Computed values

Within r²SCAN with spin–orbit coupling, KNaS<sub>3</sub> (Cmc2<sub>1</sub>) is found to have a valence-band spin splitting Δ<sub>v</sub> of 0.00 meV and a conduction-band spin splitting of 0.00 meV.
Sr<sub>2</sub>Rh<sub>4</sub>InSn<sub>3</sub> (P-4m2) was studied in DFT (r2SCAN), where its EFG V<sub>zz</sub> (Sr) equals 1.58 ×10²¹ V/m², its η of the EFG at Sr equals 0.10, its magnitude of C<sub>Q</sub>(Sr) equals 11.6 MHz, its frequency of the uppermost Sr NQR line equals 1.94 MHz, its EFG V<sub>zz</sub> (In) equals -0.92 ×10²¹ V/m² and its η of the EFG at In equals 0.00.